Computed values

r²SCAN run on Ti at the Σ13 symmetric tilt grain boundary of fcc Al with boundary plane (510) and tilt axis [001], areal solute density 1/1.22 nm⁻² (remark: not checked against measurements; may depend on the cell's size) finished: FS segregation energy with the solute in its most stable site on either fracture surface, substitutional site in bulk Al as zero (negative = bound) = 0.13 eV